crystal; system; functional; remark; result
amorphous SiO2 with 4.1 OH per nm²; "C atom (in C8H25N4Sn; bonded to 3 H and N; one of 8 alike) of reacted Sn(NMe2)4 (turned into C8H25N4Sn (with H from the slab, on O)), coverage 0.69 per nm²"; r2SCAN ΔSCF on r2SCAN+rVV10 geometries; "its lab check passed, but had no case like this; one small patch, and a learned potential made the glass; the surface is metastable, as it has a lower form; other products may be lower"; C 1s core-electron binding energy (CEBE) from the adsorbate-free substrate's vacuum level on a scale anchored to one measured line 291.23 eV
(2×2)-O/Ru(0001) (0.25 ML, hcp hollow); "C atom (in C4H10Ga; bonded to 2 H, C and Ga; one of 2 alike) of reacted GaEt3 (split into C4H10Ga (on Ru) and C2H5 (on Ru)), at a coverage of 0.99/nm²"; r2SCAN ΔSCF on r2SCAN+rVV10 geometries; "its lab check passed, but had no case like this; other products may be lower"; C 1s core-level binding energy (CLBE, Fermi-level reference, aligned to one measured peak) 283.26 eV
bare monoclinic HfO2(-111); "C atom (in C3H8N; bonded to 3 H and N) of the adsorbed product of the step Hf(NEtMe)4 → Hf(NEtMe)3* + NEtMe*, coverage 0.76 per nm²"; HSE06 ΔSCF on r2SCAN+rVV10 geometries; "its lab check passed, but had no case like this; the product may have lower forms"; C 1s core-electron binding energy (CEBE) from the adsorbate-free substrate's vacuum level on a scale anchored to one measured line 290.10 eV
pristine Mo(110); "C atom (in C11H13Hf; bonded to 3 H and Hf, and to Mo of the surface) of reacted HfCp2Me2 (split into C11H13Hf (on Mo) and CH3 (on Mo)), at a coverage of 0.89/nm²"; PBEsol ΔSCF on r2SCAN+rVV10 geometries; "its lab check passed, but had no case like this; other products may be lower"; C 1s core-level binding energy (CLBE, Fermi-level reference, aligned to one measured peak) 283.54 eV